Computed values

| Crystal | Space group | System | Theory | Remark | Result |
|---|---|---|---|---|---|
| Lu3Ga5O12 garnet | - | - | DFT-HSE06 | - | electronic permittivity 3.68; refractive index 1.92; birefringence 0.000; reflectance below the gap 0.099; electronic polarisability 25.4 Å³ per formula unit |
| Br4Cl2Cs2Ir | I4/mmm, no. 139 | - | r2SCAN+rVV10 | without LO-TO splitting | top optical phonon 301 cm-1 |
| Ruddlesden-Popper Ba2PbO4 | I4/mmm | - | DFT-r2SCAN | - | energy of formation -2.22 eV/atom |
| Hg2Se4Sn | I-4, no. 82 | - | HSE06 + SOC | - | undoped Seebeck coefficient with scattering by density of states (600 K) -770 μV/K; undoped Seebeck coefficient with scattering by density of states (900 K) -511 μV/K |
| Cs2F6Nb | P-3m1, no. 164 | - | DFT-r2SCAN | - | rms displacement along one axis at 0 K (Cs) 0.048 Å; rms displacement along one axis at 0 K (Nb) 0.042 Å; rms displacement along one axis at 0 K (F) 0.077 Å |
| tetragonal pentatantalum trisilicide | - | - | DFT-r2SCAN | - | percent change of axes for 1 percent of volume (a) 0.32; percent change of axes for 1 percent of volume (c) 0.35 |
| KMgP | P4/nmm | holes | r2SCAN + SOC | - | Seebeck coefficient at 300 K (doping 1e+18 per cm³) 644 μV/K; Seebeck coefficient at 300 K (doping 1e+19 per cm³) 446 μV/K; Seebeck coefficient at 300 K (doping 1e+20 per cm³) 256 μV/K; Seebeck coefficient at 300 K (doping 1e+21 per cm³) 94 μV/K |
| SbPO4 | P21/m | holes | HSE06 + SOC | - | Seebeck coefficient at 300 K (doping 1e+18 per cm³) 559 μV/K; Seebeck coefficient at 300 K (doping 1e+19 per cm³) 362 μV/K; Seebeck coefficient at 300 K (doping 1e+20 per cm³) 176 μV/K; Seebeck coefficient at 300 K (doping 1e+21 per cm³) 58 μV/K |
| erbium aluminum borate | R32, no. 155 | at T = 600 K | DFT-r2SCAN | - | lattice thermal conductivity (a) 5.2 W/(m K); lattice thermal conductivity (b) 5.2 W/(m K); lattice thermal conductivity (c) 5.1 W/(m K) |
| Sc2Zr5O13 | R3 | - | DFT-r2SCAN | signs depend on the cell's orientation | second-harmonic coefficient (d22) 0.26 pm/V; second-harmonic coefficient (d11) 0.25 pm/V; second-harmonic coefficient (d33) 0.16 pm/V; second-harmonic coefficient (d31) -0.09 pm/V |
| TaNiP | Pnma | - | r2SCAN + SOC | The undoped crystal's own electrons and holes change the coefficient by 10 μV/K or more up to 10²¹ per cm³ at 300 K, up to 10²¹ at 600 K and up to 10²¹ at 900 K, and the second set's often at heavier doping and lower temperature too. Those values hang on the overlap, and on giving electrons and holes the same relaxation time. r2SCAN can close a real gap. HSE06 gives these bands no gap | undoped Seebeck coefficient (a, 300 K) 8 μV/K; undoped Seebeck coefficient (a, 600 K) -1 μV/K; undoped Seebeck coefficient (a, 900 K) -5 μV/K; undoped Seebeck coefficient (b, 300 K) 9 μV/K; undoped Seebeck coefficient (b, 600 K) -5 μV/K; undoped Seebeck coefficient (b, 900 K) -11 μV/K |
| Ba4Zr3S10 | I4/mmm | holes | HSE06 + SOC | - | Seebeck coefficient at 900 K (doping 1e+18 per cm³) 657 μV/K; Seebeck coefficient at 900 K (doping 1e+19 per cm³) 566 μV/K; Seebeck coefficient at 900 K (doping 1e+20 per cm³) 369 μV/K; Seebeck coefficient at 900 K (doping 1e+21 per cm³) 172 μV/K |
| monoclinic gallium(III) sulfide | - | - | DFT-r2SCAN | - | vibrational free energy (50 K) 42 meV/atom; vibrational free energy (100 K) 39 meV/atom; vibrational free energy (200 K) 24 meV/atom; vibrational free energy (298 K) 0.0 meV/atom; vibrational free energy (600 K) -116 meV/atom; vibrational free energy (1000 K) -328 meV/atom |
| C6H8Cl2N2O2Zn | Pc, no. 7 | p-type conduction | r2SCAN + SOC | The holes are so heavy that they may hop rather than move in bands, which the calculation assumes | Seebeck coefficient at 300 K (doping 1e+18 per cm³) 746 μV/K; Seebeck coefficient at 300 K (doping 1e+19 per cm³) 548 μV/K; Seebeck coefficient at 300 K (doping 1e+20 per cm³) 350 μV/K; Seebeck coefficient at 300 K (doping 1e+21 per cm³) 151 μV/K |
| CaLa2O6V | P21/c, no. 14 | - | r2SCAN+U and HSE06 | - | electronic permittivity 4.49; ionic permittivity 23.9; refractive index 2.12; birefringence 0.084; reflectance below the gap 0.129; electronic polarisability 17.2 Å³ per formula unit |
| monoclinic yttrium oxytungstate | - | at T = 300 K | DFT-r2SCAN | - | frequency below which heat is carried (50%) 55 cm-1; frequency below which heat is carried (90%) 148 cm-1 |